Simulation summary

formula  symmetry  case  method  remark  result
BaMn2Sb2  I4/mmm  -  HSE12s  not the ground state; doubtful: it relaxed to a cell whose proportions differ from the given one's by over 8%  volume 30.2 Å^3/atom
As2Ga3In2P3  R3m  -  HLE16  -  calculated bandgap 0.55 eV
C7Ge5Ti2  R3m  -  TASK  -  calculated minimum direct energy gap 2.062 eV
BiCuO4  Cmmm  (001) in-plane biaxial strain of +0.5%  MGGAC  -  calculated bandgap 0.00 eV
AlZn3  R-3m  (0001) in-plane biaxial strain of +3%  DFT-PBEsol  doubtful  average band velocity magnitude at E_F 14.14 10⁵ m/s
1T-TiTe2  P-3m1  +1.5% uniaxial strain along [1-100], other dimensions held  HSE06+D3(BJ)  without LO-TO splitting  maximum zone-center phonon frequency (no LO-TO splitting) 309 1/cm
MgSe6Zn5  P3m1  -  DFT-PBEsol  -  lowest Γ-point phonon frequency excluding acoustic modes (imaginary reported as negative) 28.04 1/cm; average high-frequency dielectric constant 6.811; static refractive index n(0) averaged over directions 2.610; birefringence n_∥ − n_⊥ relative to the optic axis -0.011
In7PAs6  R3m  -2% uniaxial strain along [11-20]  DFT (LDA)  -  calculated bandgap 0.00 eV
AsBa2O6Y  Fm-3m  -  SOGGA  -  ΔE_f -2.71 eV/atom
Rb4Li2BiSb  Amm2  +1.5% uniaxial strain along [001]  PET-OMat-S (machine-learned potential)  without LO-TO splitting  maximum zone-center phonon frequency (no LO-TO splitting) 404 1/cm
AlAuSSe  Pm  -  r2SCAN+D3(BJ)  -  volume 23.2 Å^3/atom
AlGa2PSb2  I-4m2  -  SevenNet-l3i5 (machine-learned potential)  -  volume 26.5 Å^3/atom
CSiTaTi  Pmm2  same cell size and shape as TiVCSi  DFT (r2SCAN)  -  density of states within about 0.2 eV of the Fermi energy 0.550 states/eV per atom
IrCoGeSi  Pmn21  -  PET-OMat-S (machine-learned potential)  doubtful: it relaxed to a cell whose proportions differ from the given one's by over 8%  polycrystalline shear modulus in the Voigt-Reuss-Hill approximation 66.50 GPa; Young's modulus (Voigt–Reuss–Hill average) 176.8 GPa; Poisson's ratio ν_H in the Hill approximation 0.329; polycrystalline longitudinal elastic wave velocity v_l 5.020 km/s; transverse acoustic velocity v_T in polycrystalline form 2.533 km/s; θ_D from elastic constants 350.0 K
GaPdSc  P-6m2  -  DFT (LDA)  -  volume 16.4 Å^3/atom
BaLaN4  C2  -  DFT-PBEsol  -  bulk modulus K 82 GPa
IrO4Pt  Cmmm  -  HSEsol  doubtful: the cells may be in different spin or electronic states, so their differences needn't come from the stated change  calculated bandgap 0.00 eV
InGa3AsSb3  Cm  -  vdW-DF-cx  -  density of states within about 0.2 eV of the Fermi energy 0.409 states/eV per atom
BeMn3Te4  Cm  -  hybrid DFT (HSE06)  -  volume 29.8 Å^3/atom
Pt2S3Se2TaTe  Cm  -  r2SCAN+D3(BJ)-ATM  -  calculated bandgap 0.00 eV
AsBa2O6Sb  Fm-3m  -  hybrid DFT (HSE06)  doubtful: two programs disagree under PBEsol  calculated bandgap 1.40 eV
InScAl3Sb5  Imm2  -  DFT-PBEsol  -  transverse acoustic velocity v_T in polycrystalline form 1.411 km/s; θ_D from elastic constants 151.2 K
Cl4HgTi2  C2/m  under 1 GPa pressure  HSE06+D3(BJ)  -  calculated minimum direct energy gap 0.899 eV
As2In5N2P  Imm2  -  DFT (r2SCAN)  -  lattice parameter a 3.952 Å; lattice parameter b 20.18 Å; c 5.506 Å; mass density 5.923 g/cm^3; average nearest-neighbor distance 2.336 Å; mean bond length at the As site for 4-fold coordination 2.599 Å